Calculated properties

In adatom on a free-standing 1T-HfS2 monolayer with a nearest-neighbour S divacancy across the layer, one vacancy in the top and one in the bottom face, at the saddle point for penetration through the sheet
functional: r2SCAN+rVV10
remark: the spin state depends on the k-mesh
μ_In (Hirshfeld): 0.37 Bohr magnetons
total magnetisation: 3 Bohr magnetons